Within CCSD(T)//ωB97X-D3(BJ), the homogeneous gas-phase protolytic reaction between WH3(O)F and H2 producing WH4(O) and HF (remark: the same calculation in ωB97M-V missed its lab check on transition metals' reaction enthalpies) is found to have a ΔH_r(T = 298 K) of 184.1 kJ mol⁻¹.
A C atom (in C2H3O2; bonded to 2 O and C) of reacted acetic acid (split into C2H3O2 (on Sn) and H (on O)) on bare SnO2 rutile (110) surface (adsorbate coverage of 0.78 per nm²) was studied in r²SCAN+rVV10 (remark: other products may be lower), where its shortest C–O bond length equals 1.27 Å, its largest bonded C–O distance equals 1.28 Å, its internuclear distance of the carbon-carbon bond equals 1.49 Å and its z coordinate relative to the highest non-hydrogen atom of the slab without adsorbate equals 1.2 Å.
Within DFT (r2SCAN), a Zn atom (with a share of the trapped electrons; neighbours O at 1.94, 1.96 and 2.09 Å; nearest metal Ga at 2.43 Å; 4.21 Å from the defect) at interstitial H (charge -1; as a hydroxyl; nearest metals Ga at 2.5 Å, Zn at 2.5 Å, In at 3.0 Å, In at 3.0 Å and Ga at 3.0 Å) in a-InGaZnO (In:Ga:Zn = 1:3:6) (remark: not checked against measurements; a learned potential made the glass; it may ionize in a larger cell; metals trap two of the electrons, and in HSE06 such forms are almost never as stable as charge +1; without the cell's charged background, about 0.2 eV higher per unit of positive charge; with the core hole its sign may differ) is found to have an initial-state ΔBE(Zn 1s) vs. the Zn mean in the defect-free film of 0.20 eV and an initial-state Zn 1s core-level shift (CLS) from the same atom's binding energy in the pristine structure of -0.25 eV.
An O atom (neighbours Zn at 1.91 Å (which has 4 O), In at 2.09 Å (5 O), In at 2.11 Å (5 O); 2.46 Å from the defect) at an O vacancy (charge 0; the missing O was bonded to 2 In and 1 Ga; nearest metals Ga at 1.5 Å, In at 1.7 Å, In at 2.5 Å, Ga at 2.8 Å and Zn at 3.1 Å) in a-InGaZnO (In:Ga:Zn = 2:3:1) was studied in r²SCAN with half a core hole (remark: such values missed their lab check; a learned potential made the glass), where its oxygen K-edge absorption threshold shift ΔE relative to the same atom in the absence of the defect equals 0.01 eV and its O K-edge XAS centroid shift vs. the same atom in the defect-free structure equals -0.31 eV.